Simulation summary

We ran SevenNet-0 (machine-learned potential) on a neutral Pd vacancy (12-fold site) in Pd5SnSe (P4/mmm) (28-atom cell, from the pure elements) and found that its formation energy is 0.64 eV.
When a neutral Al antisite on the As site (site 5 of 6) in Al7As6P (R3m) (42-atom cell, from the pure elements) is calculated with SevenNet-l3i5 (machine-learned potential), the formation energy is 2.94 eV.
When a neutral Ta monovacancy (site 1 of 3) in C3Nb2Ta3Ti (P3m1) (36-atom cell, from the pure elements) is calculated with hybrid DFT (HSE06) (remark: doubtful: it includes the strain energy of another functional's geometry), the formation energy is 6.63 eV.
When a neutral In antisite on the Ni site (next to 4 In and 8 Ni) in GaInNi6 (P4/mmm) (32-atom cell, from the pure elements) is calculated with PET-OMat-S (machine-learned potential), the formation energy is 0.70 eV.
We ran DFT (PBEsol) on a neutral P monovacancy (site 5 of 6) in AlInP2 (Pmm2) (24-atom cell, from the pure elements) and found that its formation energy is 3.00 eV.
When a neutral Au monovacancy in AgAuIn4 (P4/mmm) (24-atom cell, from the pure elements) is calculated with DFT (r2SCAN), the formation energy is 1.26 eV.
When a neutral Zn monovacancy (site 1 of 5) in Mg3S5Se3Zn5 (P3m1) (64-atom cell, from the pure elements) is calculated with DFT (r2SCAN) (remark: doubtful), the formation energy is 3.68 eV.
When a neutral Si monovacancy (next to 8 Nb and 2 Si) in Nb6Si5 (C2/c) (44-atom cell, Si-rich) is calculated with r2SCAN+rVV10, the formation energy is 2.90 eV.